Computed values

| Crystal | Symmetry | Case | Method | Effective mass of electrons [m₀] |
|---|---|---|---|---|
| rhombohedral InAlN<sub>2</sub> | R3m | +1.6% biaxial strain in the (0001) plane, other dimensions held | DFT-PBEsol | 0.12 |